| Crystal | Space group | Method | Result |
|---|---|---|---|
| Pd2CrTe6 | C2/m | r2SCAN+rVV10 | occupation n_4d per Pd atom 9.1; E_F-referenced center of mass of the occupied Pd 4d partial DOS -4.01 eV; occupation n_3d per Cr atom 4.9; E_F-referenced center of mass of the occupied Cr 3d partial DOS -2.06 eV; occupation n_5s per Te atom 1.9; E_F-referenced center of mass of the occupied Te 5s partial DOS -11.38 eV |
| CaLaGa3S7 | P2_1 | r2SCAN | occupation n_3p per S atom 4.8; DOS-weighted average of E − E_VBM over occupied S 3p states -2.01 eV |
| Fe2Pd6Ga | C2/m | r2SCAN | occupation n_3d per Fe atom 6.4; E_F-referenced center of mass of the occupied Fe 3d partial DOS -3.59 eV; occupation n_4d per Pd atom 9.3; E_F-referenced center of mass of the occupied Pd 4d partial DOS -3.06 eV; occupation n_4s per Ga atom 1.2; E_F-referenced center of mass of the occupied Ga 4s partial DOS -6.85 eV |
| La2Ag3Al | Cm | r2SCAN | occupation n_5d per La atom 2.2; E_F-referenced center of mass of the occupied La 5d partial DOS -2.05 eV; occupation n_4f per La atom 0.2; E_F-referenced center of mass of the occupied La 4f partial DOS -1.61 eV; occupation n_4d per Ag atom 9.7; E_F-referenced center of mass of the occupied Ag 4d partial DOS -5.19 eV |
| CsRb2TeF | P4/mmm | r2SCAN+rVV10 | occupation n_5p per Cs atom 5.9; DOS-weighted average of E − E_VBM over occupied Cs 5p states -8.41 eV; occupation n_4p per Rb atom 6.0; DOS-weighted average of E − E_VBM over occupied Rb 4p states -11.36 eV; occupation n_5s per Te atom 1.8; DOS-weighted average of E − E_VBM over occupied Te 5s states -8.99 eV |
| Au4SnBi | F-43m | r2SCAN | occupation n_5d per Au atom 9.7; E_F-referenced center of mass of the occupied Au 5d partial DOS -4.32 eV; occupation n_5s per Sn atom 1.9; E_F-referenced center of mass of the occupied Sn 5s partial DOS -6.48 eV; occupation n_5p per Sn atom 2.4; E_F-referenced center of mass of the occupied Sn 5p partial DOS -3.43 eV |
| C13H22O | P-1 | r2SCAN+rVV10 | occupation n_2p per C atom 2.9; DOS-weighted average of E − E_VBM over occupied C 2p states -4.42 eV; occupation n_1s per H atom 0.7; DOS-weighted average of E − E_VBM over occupied H 1s states -4.40 eV; occupation n_2p per O atom 4.7; DOS-weighted average of E − E_VBM over occupied O 2p states -3.01 eV |
| Ti6InBi | Amm2 | r2SCAN | occupation n_6s per Bi atom 1.6; E_F-referenced center of mass of the occupied Bi 6s partial DOS -12.16 eV; occupation n_6p per Bi atom 3.8; E_F-referenced center of mass of the occupied Bi 6p partial DOS -3.93 eV |
| KV(SO4)2 | R-3 | r2SCAN+U | occupation n_2p per O atom 4.9; DOS-weighted average of E − E_VBM over occupied O 2p states -4.18 eV |
| LaMgPd2In4 | Amm2 | r2SCAN | occupation n_5s per In atom 1.1; E_F-referenced center of mass of the occupied In 5s partial DOS -5.93 eV; occupation n_5p per In atom 2.2; E_F-referenced center of mass of the occupied In 5p partial DOS -2.97 eV |
| AgGaSiS4 | I-4 | r2SCAN | occupation n_3p per S atom 4.6; DOS-weighted average of E − E_VBM over occupied S 3p states -2.76 eV |
| C11H14N2OS | P-1 | r2SCAN+rVV10 | occupation n_2p per C atom 2.8; DOS-weighted average of E − E_VBM over occupied C 2p states -4.78 eV; occupation n_1s per H atom 0.7; DOS-weighted average of E − E_VBM over occupied H 1s states -5.48 eV; occupation n_2p per O atom 4.6; DOS-weighted average of E − E_VBM over occupied O 2p states -3.73 eV |
| NaAuP | C2/m | r2SCAN | occupation n_5d per Au atom 9.6; E_F-referenced center of mass of the occupied Au 5d partial DOS -4.67 eV; occupation n_3p per P atom 3.9; E_F-referenced center of mass of the occupied P 3p partial DOS -3.43 eV |
| La2Au6Zn | P-3m1 | r2SCAN | occupation n_5d per La atom 2.2; E_F-referenced center of mass of the occupied La 5d partial DOS -3.15 eV; occupation n_4f per La atom 0.2; E_F-referenced center of mass of the occupied La 4f partial DOS -2.63 eV; occupation n_5d per Au atom 9.7; E_F-referenced center of mass of the occupied Au 5d partial DOS -4.60 eV |
| NdNiIn4 | Cmcm | r2SCAN | occupation n_5d per Nd atom 2.3; E_F-referenced center of mass of the occupied Nd 5d partial DOS -2.28 eV; occupation n_3d per Ni atom 8.9; E_F-referenced center of mass of the occupied Ni 3d partial DOS -1.89 eV; occupation n_5s per In atom 1.1; E_F-referenced center of mass of the occupied In 5s partial DOS -5.79 eV |
| Ba2Ag4ZnIn3 | P-4m2 | r2SCAN | occupation n_5p per Ba atom 6.0; E_F-referenced center of mass of the occupied Ba 5p partial DOS -13.88 eV; occupation n_4d per Ag atom 9.8; E_F-referenced center of mass of the occupied Ag 4d partial DOS -5.01 eV; occupation n_3d per Zn atom 10; E_F-referenced center of mass of the occupied Zn 3d partial DOS -7.43 eV |
| Au12Zn6In | R-3 | r2SCAN | occupation n_5d per Au atom 9.8; E_F-referenced center of mass of the occupied Au 5d partial DOS -4.85 eV; occupation n_3d per Zn atom 10; E_F-referenced center of mass of the occupied Zn 3d partial DOS -7.81 eV; occupation n_5s per In atom 1.4; E_F-referenced center of mass of the occupied In 5s partial DOS -6.06 eV |
| Ca2NiNb2O8 | C2/c | r2SCAN+U | occupation n_3d per Ni atom 8.2; DOS-weighted average of E − E_VBM over occupied Ni 3d states -2.50 eV; occupation n_4d per Nb atom 2.5; DOS-weighted average of E − E_VBM over occupied Nb 4d states -3.63 eV; occupation n_2p per O atom 5.0; DOS-weighted average of E − E_VBM over occupied O 2p states -2.30 eV |
| TiMoZn6 | P4/mmm | r2SCAN | occupation n_3d per Ti atom 3.5; E_F-referenced center of mass of the occupied Ti 3d partial DOS -1.26 eV; occupation n_4d per Mo atom 6.3; E_F-referenced center of mass of the occupied Mo 4d partial DOS -1.88 eV; occupation n_3d per Zn atom 10; E_F-referenced center of mass of the occupied Zn 3d partial DOS -7.31 eV |
| Pb2MgSnCl8 | P2/m | r2SCAN+rVV10 | occupation n_3p per Cl atom 5.5; DOS-weighted average of E − E_VBM over occupied Cl 3p states -2.58 eV |
| Sr3GaN3 | P6_3/m | r2SCAN | occupation n_4s per Ga atom 1.0; DOS-weighted average of E − E_VBM over occupied Ga 4s states -7.15 eV; occupation n_4p per Ga atom 1.6; DOS-weighted average of E − E_VBM over occupied Ga 4p states -4.07 eV; occupation n_2p per N atom 4.6; DOS-weighted average of E − E_VBM over occupied N 2p states -1.12 eV |
| Ta4CoSi | P4/mcc | r2SCAN | occupation n_5d per Ta atom 4.0; E_F-referenced center of mass of the occupied Ta 5d partial DOS -2.27 eV; occupation n_3d per Co atom 7.8; E_F-referenced center of mass of the occupied Co 3d partial DOS -2.29 eV; occupation n_3p per Si atom 3.0; E_F-referenced center of mass of the occupied Si 3p partial DOS -4.19 eV |
| Ta2WFe | P4/mmm | r2SCAN | occupation n_5d per Ta atom 4.0; E_F-referenced center of mass of the occupied Ta 5d partial DOS -2.51 eV; occupation n_5d per W atom 5.1; E_F-referenced center of mass of the occupied W 5d partial DOS -2.34 eV; occupation n_3d per Fe atom 6.8; E_F-referenced center of mass of the occupied Fe 3d partial DOS -2.14 eV |
| Sc4SnN3 | P63/mmc | r2SCAN | occupation n_3d per Sc atom 1.6; E_F-referenced center of mass of the occupied Sc 3d partial DOS -3.46 eV; occupation n_5s per Sn atom 1.5; E_F-referenced center of mass of the occupied Sn 5s partial DOS -7.62 eV; occupation n_5p per Sn atom 2.9; E_F-referenced center of mass of the occupied Sn 5p partial DOS -3.16 eV |
| CsZnSnCl5 | C2/c | r2SCAN+rVV10 | occupation n_5p per Cs atom 6.0; DOS-weighted average of E − E_VBM over occupied Cs 5p states -7.36 eV; occupation n_3d per Zn atom 10; DOS-weighted average of E − E_VBM over occupied Zn 3d states -6.34 eV; occupation n_5s per Sn atom 1.9; DOS-weighted average of E − E_VBM over occupied Sn 5s states -4.76 eV |
| KPuCl6 | C2/m | r2SCAN+rVV10 | occupation n_3p per K atom 6.0; DOS-weighted average of E − E_VBM over occupied K 3p states -11.89 eV; occupation n_6d per Pu atom 2.4; occupation n_5f per Pu atom 4.9; DOS-weighted average of E − E_VBM over occupied Pu 5f states -1.15 eV; occupation n_3p per Cl atom 5.2 |
| P2O5 | P4_12_12 | r2SCAN | occupation n_3p per P atom 1.1; DOS-weighted average of E − E_VBM over occupied P 3p states -7.64 eV; occupation n_2p per O atom 4.8; DOS-weighted average of E − E_VBM over occupied O 2p states -3.84 eV |
| K3TaTeSe3 | R3m | r2SCAN+rVV10 | occupation n_3p per K atom 6.0; DOS-weighted average of E − E_VBM over occupied K 3p states -13.29 eV; occupation n_5d per Ta atom 3.7; occupation n_5s per Te atom 1.8; DOS-weighted average of E − E_VBM over occupied Te 5s states -9.67 eV; occupation n_5p per Te atom 4.9 |
| Y2Pd4Zn5 | Fmmm | r2SCAN | occupation n_4d per Y atom 2.1; E_F-referenced center of mass of the occupied Y 4d partial DOS -2.34 eV; occupation n_4d per Pd atom 9.5; E_F-referenced center of mass of the occupied Pd 4d partial DOS -3.25 eV; occupation n_3d per Zn atom 10; E_F-referenced center of mass of the occupied Zn 3d partial DOS -7.44 eV |
| Ti5InGa2 | I4/mcm | r2SCAN | occupation n_3d per Ti atom 2.9; E_F-referenced center of mass of the occupied Ti 3d partial DOS -1.24 eV; occupation n_5s per In atom 1.2; E_F-referenced center of mass of the occupied In 5s partial DOS -6.21 eV; occupation n_5p per In atom 2.7; E_F-referenced center of mass of the occupied In 5p partial DOS -2.21 eV |
| Fe2PaTiO6 | P1 | r2SCAN+U | occupation n_3d per Fe atom 6.2; DOS-weighted average of E − E_VBM over occupied Fe 3d states -4.47 eV; occupation n_6d per Pa atom 1.6; DOS-weighted average of E − E_VBM over occupied Pa 6d states -5.98 eV; occupation n_5f per Pa atom 1.5; DOS-weighted average of E − E_VBM over occupied Pa 5f states -4.19 eV |
| Tl2CrNp2S6 | C2/m | r2SCAN+rVV10 | occupation n_6s per Tl atom 1.9; occupation n_6p per Tl atom 0.9; occupation n_3d per Cr atom 4.6; occupation n_6d per Np atom 2.1; occupation n_5f per Np atom 4.0; occupation n_3p per S atom 4.5 |